Crystal	Symmetry	Functional	Result
PdBrCl	P-1, #2	r2SCAN	calculated least direct gap 1.26 eV
TiRuP	P-62m, #189	derived from r2SCAN and from the RPA on formation and cohesion (on PBEsol's orbitals)	excess of the RPA's formation energy over the functional's 0.07 eV per atom